compound	symmetry	functional	remark	net magnetization [μ_B/atom]
YFe4Al8	I4/mmm	PBE	-	0.00
scheelite-type zirconium germanate	-	r2SCAN+rVV10	-	0.00
LiTlS2	R-3m	r2SCANh	-	0.00
Ta2PdSe	C2/m	r2SCAN	-	0.00
NaNbN2	R-3m	r2SCAN	-	0.00
monoclinic Gd2O3	C2/m	r2SCAN	the magnetic order is undecided	0.00
LiLaMn5Ge4	Cmmm	r2SCAN	the magnetic order is undecided	0.00
Si3H3OBr7·2H2O	P1	r2SCAN+D4	-	0.00
Rb2PtBr4	P4/mmm	r2SCAN+rVV10	-	0.00
Mn2WF7	C2/m	r2SCAN+U	-	0.00
BaS2O7 (barium pyrosulfate)	Imm2	HSE06	-	0.00
NaBa2ScO4	P4/mmm	r2SCAN	-	0.00